Formula & System & Method & Remark & Result \\
\hline
amorphous SiO2 with 4.1 OH per nm² & reaction AlH3(NMe3) → AlH3* + NMe3 (AlH3(NMe3) = trihydrido(trimethylamine)aluminium) at a full inhibitor layer of (dimethylamino)trimethylsilane (bound by SiMe3(NMe2) + H* → SiC3H9* + C2H7N; 2.8 per nm²), less one molecule per cell,, 1.45 nm² cell & r2SCAN+rVV10 & not checked against measurements; from a constrained structure, not a true saddle; one patch of a glass that a learned potential made; the products lie above the transition state; the slab has a lower form & transition-state energy referenced to the reactants at infinite separation -0.09 eV; shift of the transition-state energy by the inhibitor, inhibited less uninhibited surface, each at its best site 0.15 eV \\
amorphous HfO2 with 6.7 OH per nm² & reaction O-H* + Hf(NMe2)4 → O-Hf(NMe2)3* + HNMe2 (Hf(NMe2)4 = tetrakis(dimethylamido)hafnium) at a full inhibitor layer of phenylphosphonic acid (bound by PhPO3H2 + OH* → PC6H5O3* + H* + H2O; 3.3 per nm²), 1.19 nm² cell & HSE06-D3(BJ)//r2SCAN+rVV10 & not checked against measurements; a lower path may exist; one patch of a glass that a learned potential made & transition-state energy referenced to the reactants at infinite separation 1.68 eV; reaction barrier from the adsorbed state 2.74 eV; shift of the transition-state energy by the inhibitor, inhibited less uninhibited surface, each at its best site 3.73 eV \\